First-principles data

| Crystal | System | Method | Remark | Bulk-normalized out-of-plane polarization at the film's midplane [%] |
|---|---|---|---|---|
| short-circuited metal-insulator-metal stack (metal: Au(111), insulator: wurtzite AlN(0001)) | film thickness 8 cation planes, face-centered cubic gold strained in-plane to match the film, atomically sharp interfaces, single-domain state | r2SCAN+rVV10 | not checked against measurements; the electrode is strained by up to 6.6% | 98 |
| short-circuited metal-insulator-metal stack (metal: Al(111), insulator: wurtzite Al₀.₆₇Sc₀.₃₃N(0001)) | 8 cation planes thick, ordered alloy with zigzag chains of the rarer cation, fcc Al strained to fit the film, abrupt single-domain model, with 1/3 N removed for each outermost cation at its top interface, polarized away from the top interface | r2SCAN+rVV10 | not checked against measurements | 101 |
| ferroelectric o-phase (Pca21) Hf₀.₅Zr₀.₅O₂ (001) layer between two grounded Ti-terminated TiN (111) contacts | ordered alloy slab spanning 8 cation planes, NaCl-structure TiN constrained to the film's in-plane lattice, one domain, abrupt interfaces, 1/2 extra nitrogen per outermost cation at the top interface, P referenced to cubic fluorite and pointing away from that interface | r2SCAN+rVV10 | not checked against measurements; the film became distorted at an interface | 85 |
| a shorted capacitor of polar (Pca21) Hf0.5Zr0.5O2 (111) between N-ended MoN(0001) electrodes | 6 cation planes thick, ordered alloy, NiAs-type MoN strained to fit the film, abrupt single-domain model, polarization counted from cubic fluorite | r2SCAN+rVV10 | not checked against measurements; the electrode is strained by up to 5.4%; an electrode reconstructed | 84 |
| a shorted capacitor of tetragonal (P4mm) PbTiO3 (001) between Pt(001) electrodes | 17 cation planes thick, ending in TiO2, fcc Pt strained to fit the film, abrupt single-domain model | r2SCAN+rVV10 | not checked against measurements | 93 |
| wurtzite AlN(0001) thin film sandwiched between VN(110) electrodes under short-circuit conditions | MFM stack with abrupt interfaces, single-domain FE of 8 cation layers, rock-salt-phase VN strained to the FE lattice | r2SCAN+rVV10 | not checked against measurements; the electrode is strained by up to 7.3%; an electrode reconstructed | 99 |
| short-circuited capacitor of tetragonal P4mm KNbO₃(001) with TiC(001) electrodes | 16 cation planes thick, ending in NbO2 below and KO above, rock-salt TiC strained to fit the film, abrupt single-domain model, polarized toward the top interface | r2SCAN+rVV10 | not checked against measurements; the electrode is strained by up to 8.1%; carriers spilled into the film in r2SCAN+rVV10, so barriers and fields reflect a pinned band edge, not the interface | 71 |
| ferroelectric o-phase (Pca21) Hf₀.₅Zr₀.₅O₂ (001) layer between two grounded Nb-terminated NbN (111) contacts | thickness: 8 cation planes, alloy: ordered, electrodes: NbN (B1) strained to the film, model: abrupt single-domain, P reference: cubic fluorite | r2SCAN+rVV10 | not checked against measurements; an electrode reconstructed | 88 |
| orthorhombic (Pca2_1) HfO₂(001) ferroelectric capacitor with Re(0001) electrodes at zero bias | 8-cation-plane film, Re (hcp) strained to match, abrupt contacts, single-domain state, P vs. cubic fluorite | r2SCAN+rVV10 | not checked against measurements; the electrode is strained by up to 5.3% | 119 |
| orthorhombic (Pca2_1) Hf₀.₅Zr₀.₅O₂(001) ferroelectric capacitor with W(111) electrodes at zero bias | monodomain ferroelectric 8 cation layers thick, bcc W strained to be commensurate with it, ordered cation sublattice, sharp interfaces, zero of polarization at cubic fluorite | r2SCAN+rVV10 | not checked against measurements; the electrode is strained by up to 6.7% | 115 |
| a shorted capacitor of polar (Pca21) Hf0.5Zr0.5O2 (111) between Ru(0001) electrodes | 6 cation planes thick, ordered alloy, hcp Ru strained to fit the film, abrupt single-domain model, polarization counted from cubic fluorite, with 1 O added for each outermost cation at its top interface, polarized away from the top interface | r2SCAN+rVV10 | not checked against measurements | 74 |
| orthorhombic (Pca2_1) Hf₀.₅Zr₀.₅O₂(001) ferroelectric capacitor with Mo(110) electrodes at zero bias | film thickness 8 cation layers, ordered cations, bcc Mo constrained to the film's in-plane lattice, abrupt junctions, one domain, P vs. cubic fluorite, top interface fully La-substituted in its last cation plane and deficient by 1/2 O per cation of that plane, P towards the substituted interface | r2SCAN+rVV10 | not checked against measurements | 97 |
| short-circuited metal-insulator-metal stack (metal: Ir(110), insulator: wurtzite AlN(0001)) | film thickness 8 cation planes, face-centered cubic iridium strained in-plane to match the film, atomically sharp interfaces, single-domain state | r2SCAN+rVV10 | not checked against measurements | 99 |
| zero-bias junction of w-GaN(0001) with Hf-terminated HfN(111) on both sides | film with 8 cation planes, rocksalt HfN coherently strained to it, no domain walls | r2SCAN+rVV10 | not checked against measurements; an interface reacted; a band edge is near the Fermi level in r2SCAN+rVV10, so carriers may spill into the film | 97 |
| short-circuited metal-insulator-metal stack (metal: Al(111), insulator: wurtzite ZnO(0001)) | 8 cation planes thick, fcc Al strained to fit the film, single domain | r2SCAN+rVV10 | not checked against measurements; an electrode reconstructed; an interface reacted; carriers spilled into the film in r2SCAN+rVV10, so barriers and fields reflect a pinned band edge, not the interface | 100 |
| a shorted capacitor of tetragonal (P4mm) PbTiO3 (001) between SrO-ended SrRuO3(001) electrodes | 25 cation planes thick, ending in TiO2, cubic perovskite SrRuO3 strained to fit the film, abrupt single-domain model | r2SCAN+rVV10 | not checked against measurements; carriers spilled into the film in r2SCAN+rVV10, so barriers and fields reflect a pinned band edge, not the interface | 68 |
| zero-bias junction of w-Al₀.₇₅Y₀.₂₅N(0001) with N-terminated NbN(111) on both sides | 8 cation layers, ordered alloy whose minority cations form zigzag chains, rocksalt NbN pseudomorphic to the film, single ferroelectric domain, abrupt junctions | r2SCAN+rVV10 | not checked against measurements; the electrode is strained by up to 7.4%; an electrode reconstructed | 99 |
| metal-ferroelectric-metal stack of (001)-oriented P4mm PbTiO₃ and V(001) electrodes at zero bias | 16 cation planes thick, ending in TiO2 below and PbO above, bcc V strained to fit the film, abrupt single-domain model, polarized away from the top interface | r2SCAN+rVV10 | not checked against measurements; the electrode is strained by up to 7.9%; carriers spilled into the film in r2SCAN+rVV10, so barriers and fields reflect a pinned band edge, not the interface | 94 |
| shorted ZrO₂-based FeCAP (Pca21 phase, (111) orientation) with W(111) electrodes | 6-cation-layer film, bcc-W strained to the film lattice, abrupt monodomain model, polarization referenced to the cubic fluorite phase | r2SCAN+rVV10 | not checked against measurements; the electrode is strained by up to 7.2% | 110 |
| zero-bias junction of w-GaN(0001) with Ta-terminated TaN(111) on both sides | film with 8 cation planes, rocksalt TaN coherently strained to it, no domain walls | r2SCAN+rVV10 | not checked against measurements; an interface reacted; a band edge is near the Fermi level in r2SCAN+rVV10, so carriers may spill into the film | 99 |
| a shorted capacitor of wurtzite Al0.67Sc0.33N (0001) between V(001) electrodes | 8 cation planes thick, ordered alloy with zigzag chains of the rarer cation, bcc V strained to fit the film, single domain | r2SCAN+rVV10 | not checked against measurements; the electrode is strained by up to 5.4%; an interface reacted; a band edge is near the Fermi level in r2SCAN+rVV10, so carriers may spill into the film | 96 |
| short-circuited metal-insulator-metal stack (metal: Pt(111), insulator: wurtzite Ga₀.₆₇Sc₀.₃₃N(0001)) | single-domain film of 8 cation layers, minority cations ordered in zigzag chains, sharp interfaces, fcc Pt electrodes strained to the film lattice | r2SCAN+rVV10 | not checked against measurements | 101 |
| a shorted capacitor of polar (Pca21) HfO2 (001) between LaO-ended LaNiO3(001) electrodes | 8 cation planes thick, cubic perovskite LaNiO3 strained to fit the film, abrupt single-domain model, polarization counted from cubic fluorite | r2SCAN+rVV10 | not checked against measurements; the electrode is strained by up to 6.6%; an electrode reconstructed | 97 |
| metal-ferroelectric-metal stack of (001)-oriented P4mm PbTiO₃ and Ir(001) electrodes at zero bias | 17 cation planes thick, ending in TiO2, fcc Ir strained to fit the film, abrupt single-domain model | r2SCAN+rVV10 | not checked against measurements; carriers spilled into the film in r2SCAN+rVV10, so barriers and fields reflect a pinned band edge, not the interface | 84 |